r2SCAN predicts that one Rh interstitial in carbon-doped oxide (SiCOH) with a methyl-to-Si ratio of 1/3 (net charge +1, Fermi energy at midgap, cell average over ground-state sites) (remark: not checked against measurements; the glass is a bond-switching model) has a formation energy in the Rh-rich limit (bulk Rh reference) of 3.80 eV and a dissolution energy with respect to a free Rh atom of -1.61 eV. RPBE on r2SCAN geometries predicts that a Be interstitial (Beᵢ) in trigonal ditantalum nitride (P-31m) (remark: not checked against measurements) has a Be defect formation energy (reference: elemental bulk Be) of 2.19 eV. optB86b-vdW on r2SCAN geometries gives a Sc substitutional on Ti (Sc(Ti)) in orthorhombic titanium disilicide (Cmcm) (remark: not checked against measurements) a solution energy of Sc relative to bulk Sc and bulk Ti of 0.09 eV. PBEsol on r2SCAN geometries predicts that Zr on Si's site in MoSi2 (I4/mmm) (remark: not checked against measurements; may not be converged with the cell's size) has a solution energy of Zr relative to bulk Zr and bulk Si of 2.20 eV. r2SCAN gives C at a vacancy trap on the Zr sublattice of hexagonal zirconium diboride (P6/mmm) (C-B coordination number 3, off-lattice host B, incl. vacancy formation, μ_C from diamond, μ_Zr from the pure element) (remark: not checked against measurements) a dissolution energy neglecting zero-point vibrations of 8.66 eV. r2SCAN predicts that an extra Ag atom in borosilicate glass with four B to 15 Si (charge +1, Fermi level at mid-gap, mean over cells' lowest sites) (remark: not checked against measurements; the glass is a bond-switching model) has a formation energy in the Ag-rich limit (bulk Ag reference) of 1.85 eV and a dissolution energy with respect to a free Ag atom of -1.02 eV. RPBE on r2SCAN geometries predicts that a Rh substitutional on Co (Rh(Co)) in cubic cobalt disilicide (Fm-3m) (remark: not checked against measurements) has a solution energy of Rh relative to bulk Rh and bulk Co of -0.04 eV. RPBE on r2SCAN geometries predicts that a Cr interstitial (Crᵢ) in trigonal ditungsten carbide (P-31m) (remark: not checked against measurements) has a Cr defect formation energy (reference: elemental bulk Cr) of 4.12 eV. rev-vdW-DF2 on r2SCAN+rVV10 geometries gives one Ne atom in Al₂SiO₅ in non-crystalline form (energetically preferred site in one glass model, centered 2.59 Å from the nearest atom of the unperturbed network, closest approach Ne–O at 2.64 Å) (remark: not checked against measurements; a learned potential made the glass) a gas insertion energy E_ins (w.r.t. the free gas, negative for binding) of 0.07 eV. RPBE on r2SCAN geometries gives a Cd interstitial (Cdᵢ) in hexagonal AlNTi₂ (P6₃/mmc) (remark: not checked against measurements; it pushes an atom of Al off its site) a Cd defect formation energy (reference: elemental bulk Cd) of 3.05 eV. DD-PBE0 on r2SCAN geometries gives Bi dissolved interstitially in amorphous silicon nitride SiN:H with 20% H (net charge 0, mean of per-cell minimum-energy sites) (remark: not checked against measurements; the glass is a bond-switching model) a dissolution energy with respect to a free Bi atom of -0.07 eV. r2SCAN+rVV10 predicts that one HCl molecule in TiSi₂O₆ in non-crystalline form (energetically preferred site in one glass model, centered 3.12 Å from the nearest atom of the unperturbed network, closest approach H–O at 2.18 Å) (remark: not checked against measurements; a learned potential made the glass; bonds of the glass change; for the intact gas, which may also react with the glass; counted from a lower form of the glass) has a gas insertion energy E_ins (w.r.t. the free gas, negative for binding) of -0.44 eV and a vibrational zero-point contribution to the solution energy E_sol of 0.05 eV. r2SCAN gives a Rh substitutional on Ti (Rh(Ti)) in hexagonal pentatitanium trisilicide (P6₃/mcm) (lowest-energy inequivalent site) (remark: not checked against measurements) a solution energy of Rh relative to bulk Rh and bulk Ti of 0.01 eV. RPBE on r2SCAN geometries gives a Na interstitial (Naᵢ) in orthorhombic rhodium silicide (Pnma) (remark: not checked against measurements; it pushes an atom of Si off its site) a Na defect formation energy (reference: elemental bulk Na) of 4.39 eV. PBEsol on r2SCAN geometries predicts that Fe on Ni's site in Ni2Si (Pnma) (the lowest of the inequivalent sites, rich limits set by the pure elements or spontaneous vacancies, ignoring other compounds) (remark: not checked against measurements) has a solution energy of Fe under Ni-rich conditions, relative to bulk Fe of 0.42 eV and a solution energy of Fe under Si-rich conditions, relative to bulk Fe of -0.51 eV. optB86b-vdW on r2SCAN geometries predicts that a Mn substitutional on vanadium (Mn(V)) in hexagonal vanadium nitride (P-6m2) (chemical potentials bounded by the elemental phases or spontaneous vacancy formation, competing compounds not considered) (remark: not checked against measurements) has a solution energy of Mn under V-rich conditions, relative to bulk Mn of 1.96 eV and a solution energy of Mn under N-rich conditions, relative to bulk Mn of -0.78 eV. r2SCAN gives S at a vacancy trap on the C sublattice of orthorhombic dimolybdenum carbide (Pbcn) (S coordination: 6 Mo, incl. E_f(V_C) vs. elemental C, S source: H₂S, H₂ released) (remark: not checked against measurements) a dissolution energy neglecting zero-point vibrations of 2.15 eV and a ZPE-corrected solution energy of 2.09 eV. PBEsol on r2SCAN geometries predicts that Co interstitial in a-Ta₂O₅ (net charge +3, Fermi energy at midgap, cell average over ground-state sites) (remark: not checked against measurements; a learned potential made the glass) has a formation energy in the Co-rich limit (bulk Co reference) of 0.95 eV and a dissolution energy with respect to a free Co atom of -4.87 eV. RPBE on r2SCAN geometries gives a W interstitial (Wᵢ) in cubic trimolybdenum silicide (Pm-3n) (remark: not checked against measurements; it pushes an atom of Si off its site) a W defect formation energy (reference: elemental bulk W) of 7.13 eV. optB86b-vdW on r2SCAN geometries gives a Cr substitutional on Sc (Cr(Sc)) in cubic AlSc (Pm-3m) (chemical potentials bounded by the elemental phases or spontaneous vacancy formation, competing compounds not considered) (remark: not checked against measurements) a solution energy of Cr under Sc-rich conditions, relative to bulk Cr of 1.56 eV and a solution energy of Cr under Al-rich conditions, relative to bulk Cr of 0.61 eV. RPBE on r2SCAN geometries gives a vanadium substitutional on Ti in tetragonal titanium trialuminide (I4/mmm) (remark: not checked against measurements) a solution energy of V relative to bulk V and bulk Ti of 0.47 eV. RPBE on r2SCAN geometries gives a Rh substitutional on C (Rh(C)) in hexagonal tungsten carbide (P-6m2) (chemical potentials bounded by the elemental phases or spontaneous vacancy formation, competing compounds not considered) (remark: not checked against measurements) a solution energy of Rh under W-rich conditions, relative to bulk Rh of 6.85 eV and a solution energy of Rh under C-rich conditions, relative to bulk Rh of 7.26 eV. DD-PBE0 on r2SCAN geometries gives an extra Sn atom in phosphosilicate glass with one P to eight Si (charge +3, Fermi level at mid-gap, mean over cells' lowest sites) (remark: not checked against measurements; the glass is a bond-switching model; charge or spin leaves the guest in some cells) a dissolution energy with respect to a free Sn atom of 1.68 eV. PBEsol on r2SCAN geometries gives a Ca substitutional on Zr (Ca(Zr)) in orthorhombic zirconium disilicide (Cmcm) (chemical potentials bounded by the elemental phases or spontaneous vacancy formation, competing compounds not considered) (remark: not checked against measurements) a solution energy of Ca under Zr-rich conditions, relative to bulk Ca of 1.77 eV and a solution energy of Ca under Si-rich conditions, relative to bulk Ca of -0.51 eV.